First-principles data

[RPBE on rescaled rev-vdW-DF2 geometries] Ti in place of one Si atom 0.4 Å below the Si-terminated TaSi2(10-12) surface (remark: the same calculation in rev-vdW-DF2 missed its lab check on pure metals): substitutional energy of Ti at the Si site (μ_Ti and μ_Si from the pure solids) = 0.88 eV, E_seg (vs. equivalent site 4.2 Å deep, negative when this site is preferred) = -0.07 eV
[RPBE on rescaled rev-vdW-DF2 geometries] substitutional Mo at the Si site 1.9 Å below the Co/Si-terminated CoSi2(110) surface (remark: the same calculation in rev-vdW-DF2 missed its lab check on pure metals): substitutional energy of Mo at the Si site (μ_Mo and μ_Si from the pure solids) = 0.58 eV, E_seg (vs. equivalent site 3.8 Å deep, negative when this site is preferred) = -0.12 eV
[rev-vdW-DF2] As in place of one Si atom 3.2 Å below the Si-terminated Mo3Si(110) surface (remark: this method missed its lab check on pure metals): ΔE for host + AsH3(g) → host with As in place of one Si + 3/2 H2(g) + Si(s) = 0.26 eV
[r2SCAN+rVV10 on rescaled rev-vdW-DF2 geometries] Mo substituting for one Co atom at a depth of 4.3 Å in Co/Si-terminated CoSi(100) (remark: the same calculation in rev-vdW-DF2 missed its lab check on pure metals; the slab may have a lower magnetic state; the clean slab may be magnetic): E_sub (Mo from Mo(s), Co to FM Co(s)) = 1.97 eV
[rev-vdW-DF2] Mo_Si defect at a site 4.2 Å beneath the Ru/Si-terminated (110) surface of CsCl-structured RuSi (remark: this method missed its lab check on pure metals): substitutional energy of Mo at the Si site (μ_Mo and μ_Si from the pure solids) = 2.13 eV
[BEEF-vdW on rescaled rev-vdW-DF2 geometries] Zr in place of one Al atom in the top plane of the Al-terminated RuAl(100) surface (remark: the same calculation in rev-vdW-DF2 missed its lab check on pure metals): substitutional energy of Zr at the Al site (μ_Zr and μ_Al from the pure solids) = -0.07 eV, E_seg (vs. equivalent site 5.8 Å deep, negative when this site is preferred) = -0.01 eV
[BEEF-vdW on rescaled rev-vdW-DF2 geometries] N in place of one Ti atom 5.1 Å below the Si/Ti-terminated Ti5Si3(0001) surface, N relaxes off the site (remark: the same calculation in rev-vdW-DF2 missed its lab check on pure metals): ΔE for host + NH3(g) → host with N in place of one Ti + 3/2 H2(g) + Ti(s) = 1.10 eV
[BEEF-vdW on rescaled rev-vdW-DF2 geometries] substitutional zinc impurity on a host site 3.9 Å below the stepped (10-15) face of ruthenium (remark: the same calculation in rev-vdW-DF2 missed its lab check on pure metals): substitutional energy of Zn at the Ru site (μ_Zn and μ_Ru from the pure solids) = 0.37 eV
[BEEF-vdW on rescaled rev-vdW-DF2 geometries] substitutional arsenic impurity on a host site 2.2 Å below the stepped (211) face of rhodium (remark: the same calculation in rev-vdW-DF2 missed its lab check on pure metals): ΔE for host + AsH3(g) → host with As in place of one Rh + 3/2 H2(g) + Rh(s) = -1.08 eV, E_seg (vs. equivalent site 4.5 Å deep, negative when this site is preferred) = -0.34 eV
[RPBE on rescaled rev-vdW-DF2 geometries] F in place of one Ni atom 2.0 Å below the ferromagnetic Ni(111) surface (remark: the same calculation in rev-vdW-DF2 missed its lab check on pure metals): formation energy of substitutional F on the Ni site, with μ_F from gas-phase HF − ½ H2 and μ_Ni from ferromagnetic bulk Ni = 3.13 eV, E_seg (vs. equivalent site 4.0 Å deep, negative when this site is preferred) = -0.14 eV
[BEEF-vdW on rescaled rev-vdW-DF2 geometries] Ga_W in WSi2(112) (tetragonal, Si-terminated, site depth 5.1 Å) (remark: the same calculation in rev-vdW-DF2 missed its lab check on pure metals): ΔE for host + GaH3(g) → host with Ga in place of one W + 3/2 H2(g) + W(s) = 1.93 eV
[r2SCAN+rVV10 on rescaled rev-vdW-DF2 geometries] Br_Nb in NbSi2(10-12) (Si-terminated, site depth 0.7 Å), Br moves off-site on relaxation (remark: the same calculation in rev-vdW-DF2 missed its lab check on pure metals; a host atom moved far off its site): incorporation energy of Br in place of Nb (Br supplied by gaseous HBr minus ½ H2, displaced atom going to crystalline Nb) = 0.81 eV
[r2SCAN+rVV10 on rescaled rev-vdW-DF2 geometries] Al in place of one Ir atom 2.3 Å below the Al/Ir-terminated IrAl(110) surface (remark: the same calculation in rev-vdW-DF2 missed its lab check on pure metals): substitutional energy of Al at the Ir site (μ_Al and μ_Ir from the pure solids) = 1.22 eV, E_seg (vs. equivalent site 4.4 Å deep, negative when this site is preferred) = -0.76 eV
[RPBE on r2SCAN geometries] Mo on W's site in amorphous W64B20N16, mean over sites (remark: not checked against measurements; a learned potential made the glass): energy of substitution with Mo and W chemical potentials taken from the bulk elements = -0.23 eV
[BEEF-vdW on rescaled rev-vdW-DF2 geometries] Sn_Ti in Al3Ti(110) (Al-terminated, site depth 1.3 Å), Sn moves off-site on relaxation (remark: the same calculation in rev-vdW-DF2 missed its lab check on pure metals): substitution energy referenced to solid α-Sn and solid Ti = 1.74 eV, E_seg (vs. equivalent site 4.0 Å deep, negative when this site is preferred) = -0.73 eV
[r2SCAN+rVV10 on rescaled rev-vdW-DF2 geometries] substitutional Cl at the Ni site 2.1 Å below the Al/Ni-terminated NiAl(110) surface (remark: the same calculation in rev-vdW-DF2 missed its lab check on pure metals): formation energy of substitutional Cl on the Ni site, with μ_Cl from gas-phase HCl − ½ H2 and μ_Ni from ferromagnetic bulk Ni = 3.97 eV, E_seg (vs. equivalent site 4.2 Å deep, negative when this site is preferred) = -0.68 eV